r2SCAN+D3(BJ) run on Hf2S2SeTe (P3m1), I substituting for Te, 1 in 4 finished: unit cell dimension a = 3.731 Å, unit-cell parameter c = 12.44 Å, avg. dopant–NN distance (3 neighbors) = 2.933 Å, relative change in volume per atom = -0.348 %
GGA-PBE run on rhombohedral Li2NbBiO6 (R-3, #148), (11-20) surface, 5.3 Å slab finished: nearest-neighbor distance averaged over all atoms = 1.954 Å, film thickness (nucleus to nucleus) = 4.760 Å, shortest nearest-neighbor distance = 1.770 Å
PET-OMat-S (machine-learned potential) run on orthorhombic Zr4CrN5 (Immm, #71) finished: formation enthalpy = -1.50 eV atom⁻¹
RPBE run on trigonal TaMoS3Se (P3m1, #156), As-on-S substitution (site 3 of 3), 8.33% As doping (remark: doubtful: the average over energy may be far from the value at the Fermi level itself, and can even change the other way) finished: DOS within ~0.4 eV of E_F = 0.380 states/eV per atom
DFT-LDA run on trigonal Cd2SnSe3 (P-3m1, #164), neutral Cd-site vacancy, 24-site supercell, all Δμ = 0 relative to the elemental phases (remark: doubtful: it includes the strain energy of another functional's geometry) finished: formation energy E_f = 1.28 eV
SevenNet-l3i5 (machine-learned potential) run on orthorhombic C (Fmmm, #69), neutral interstitial H atom, 48-site supercell, all Δμ = 0 relative to the elemental phases (remark: doubtful: it includes the strain energy of another functional's geometry) finished: formation energy E_f = 1.77 eV
SevenNet-0+D3(BJ) (machine-learned potential) run on monoclinic ZrSnS4 (P2/m, #10), As-on-S substitution (next to 1 Sn and 2 Zr), 1 in every 16 substituted finished: energy of substitution = 1.76 eV
WC run on trigonal MnCo2 (P-3m1, #164), (0001) surface, 11.8 Å slab (remark: doubtful) finished: calculated energy band gap = 0.00 eV